Simulation summary

cubic K₂PtBr₆ (Fm-3m, cubic) by TASK (remark: doubtful) -> mh* (harmonic average over directions) 1.217 m₀
Y3Si6N11 (P4bm), -1% uniaxial strain along [001] by mBJ -> mh* (harmonic average over directions) 1.742 m₀
tetragonal barium zirconium tin oxide (Ba₂ZrSnO₆) (P4/mmm, tetragonal), (001) biaxial strain, ε∥ = +2.4%, ε⊥ = 0 by mBJ -> mh* (harmonic average over directions) 1.855 m₀
monoclinic WMo₃S₄Se₄ (Cm, monoclinic) by GFN1-xTB (tight binding) (remark: doubtful) -> mh* (harmonic average over directions) 2.402 m₀
monoclinic cadmium tin sulfide (CdSn₅S₆) (Pm, monoclinic) by r2SCAN+rVV10 -> mh* (harmonic average over directions) 0.330 m₀
trigonal indium gallium aluminum phosphide (InGaAlP₃) (P3m1, trigonal) by WC -> mh* (harmonic average over directions) 0.245 m₀
MgCd2Zn3O6 (Cm), +2.4% biaxial strain in the (100) plane by mBJ -> mh* (harmonic average over directions) 1.167 m₀
hexagonal SiO₂ (P6₂22, hexagonal), (10-10) biaxial strain, ε∥ = +2%, ε⊥ = 0 by SCAN (remark: doubtful) -> mh* (harmonic average over directions) 2.718 m₀
Cu2GaAlO4 (C2/m) by PBEsol+U (remark: doubtful) -> mh* (harmonic average over directions) 2.352 m₀
tetragonal lanthanum gallium aluminum oxide (La₂GaAlO₆) (P4/mcc, tetragonal) by GGA-PBEsol -> mh* (harmonic average over directions) 1.138 m₀, energy relative to the I4/m ordering 2.266 meV atom⁻¹
bismuth sulfide (Bi₂S₃), nanosheet, biaxial in-plane strain ε = -2% by PBEsol+D3(BJ) -> mh* (harmonic average over directions) 0.388 m₀, E_strained − E_unstrained 6.013 meV atom⁻¹, mean normal membrane stress (tension positive) -1.453 N/m
Ga6AlP3As4 (R3m), +3% uniaxial strain along [11-20] by GGA-PBEsol -> mh* (harmonic average over directions) 0.145 m₀, E_strained − E_unstrained 6.755 meV atom⁻¹, uniaxial stress σ (positive in tension) 3.374 GPa
monoclinic Al₆P₄AsSb (Cm, monoclinic) by GGA-PBE -> mh* (harmonic average over directions) 0.282 m₀
ZrSiC2 (P3m1), +1.6% biaxial strain in the (0001) plane by r²SCAN -> mh* (harmonic average over directions) 1.458 m₀, E_strained − E_unstrained 6.871 meV atom⁻¹, half-trace of the in-plane stress tensor (compression negative) 5.019 GPa
NaLuTi2O6 (Amm2) by r²SCAN -> mh* (harmonic average over directions) 1.491 m₀
tetragonal lanthanum scandium gallium oxide (La₂ScGaO₆) (P4/mmm, tetragonal) by GGA-PBE -> mh* (harmonic average over directions) 0.803 m₀
orthorhombic strontium hafnium zirconium oxide (Sr₂HfZrO₆) (Pmm2, orthorhombic), under an applied pressure of 3 GPa by GGA-PBEsol (remark: doubtful) -> mh* (harmonic average over directions) 1.322 m₀
monoclinic TiSiC₂ (Cm, monoclinic), -1.2% biaxial strain parallel to (001) by GGA-PBE -> mh* (harmonic average over directions) 0.883 m₀, E_strained − E_unstrained 3.598 meV atom⁻¹, half-trace of the in-plane stress tensor (compression negative) -4.101 GPa
tetragonal potassium gold manganese sulfide (KAuMnS₂) (I-4m2, tetragonal) by SCAN (remark: not the ground state) -> mh* (harmonic average over directions) 1.511 m₀, highest spin moment of any atom 4.316 Bohr magnetons
AgAlTe2 (I-42d), +1.6% biaxial strain in the (001) plane, other dimensions held by rev-vdW-DF2 -> mh* (harmonic average over directions) 0.231 m₀, E_strained − E_unstrained 4.594 meV atom⁻¹, half-trace of the in-plane stress tensor (compression negative) 1.414 GPa
rhombohedral AgLiTaNbO₆ (R3, rhombohedral) by GGA-PBEsol (remark: doubtful) -> mh* (harmonic average over directions) 1.847 m₀
monoclinic calcium copper fluoride (CaCuF₃) (P2/m, monoclinic) by GGA-PBE (remark: doubtful) -> mh* (harmonic average over directions) 3.229 m₀
tetragonal calcium cadmium mercury sulfide (CaCdHg₆S₈) (P-42m, tetragonal), under an applied pressure of 8 GPa by GGA-PBE -> mh* (harmonic average over directions) 0.198 m₀
tetragonal strontium aluminum zirconium oxide (SrAl₂ZrO₆) (P4/mmm, tetragonal), under an applied pressure of 2 GPa by GGA-PBE -> mh* (harmonic average over directions) 0.793 m₀